Simulation summary

* HfTi8PbSi2C6 in P-3m1, plane: (0 0 1), along: 1 0 0: r2SCAN ideal shear strength of the (001) planes along a 2.0 GPa, shear strain at the peak stress 2 %
* LaPrAl2O6 in I-42m, plane: (0 0 1), along: 1 0 0: r2SCAN ideal shear strength of the (001) planes along a 35.4 GPa, shear strain at the peak stress 35 %
* Zr2InB2 in P-6m2, plane: (0 0 1), along: 1 0 0: r2SCAN ideal shear strength of the (001) planes along a 5.9 GPa, shear strain at the peak stress 10 %
* Ti2NbCdC2 in P63/mmc, plane: (0 0 1), along: 1 0 0: r2SCAN ideal shear strength of the (001) planes along a 3.7 GPa, shear strain at the peak stress 8 %